Computed values

With rev-vdW-DF2, we obtain for Ni(cyclo-CCHCHCHCH)(NO)* → Ni(NO)* + cyclo-CCHCHCHCH* on Ni(111) (remark: close to its periodic image, so may depend on the cell's size) a Ni–C distance in the transition state, breaking bond of 3.39 Å, a modulus of the imaginary harmonic frequency of the transition structure on a rigid slab of 28 cm⁻¹, a net adsorbate charge at the transition state from Bader analysis of -1.02 e and a zero-point energy contribution to the forward activation barrier of -0.02 eV.

With rev-vdW-DF2, we obtain for ligand dissociation on Al/Ni-terminated NiAl(110) (*Ni(cyclo[CCHCHCHCH])(NO) → *Ni(NO) + *cyclo[CCHCHCHCH]) (remark: the barrier may be too low, as DFT didn't follow the whole path; DFT didn't follow the whole path) a Ni–C distance in the transition state, breaking bond of 3.35 Å, a modulus of the imaginary harmonic frequency of the transition structure on a rigid slab of 71 cm⁻¹, a net adsorbate charge at the transition state from Bader analysis of -2.67 e and a zero-point energy contribution to the forward activation barrier of -0.07 eV.

Calculations on the reaction Ni(Cp)* + H* → Ni* + CpH* on Ni-terminated δ-Ni2Si(100) (axes b < a < c) with rev-vdW-DF2 (remark: the saddle is only one stage's, and another may be higher; DFT didn't follow the whole path) yield a Ni–C distance in the transition state, breaking bond of 2.01 Å, a carbon-hydrogen distance in the activated complex (bond being formed) of 1.47 Å, a modulus of the imaginary harmonic frequency of the transition structure on a rigid slab of 825 cm⁻¹, a net adsorbate charge at the transition state from Bader analysis of -0.34 e and a zero-point energy contribution to the forward activation barrier of -0.02 eV.